According to r²SCAN, Rb2KHoF6 (space group Fm-3m) has a ΔE_f of -3.6 eV/atom.

According to r²SCAN, Y3Sc (space group Cmcm) has a ΔE_f of 0.0 eV/atom.

According to r²SCAN+rVV10, TlCu2HgBr6 (space group R-3) has a ΔE_f of -0.5 eV/atom.

At the r²SCAN level, Ag2PaF8 (space group Fmm2) shows a ΔE_f of -2.8 eV/atom.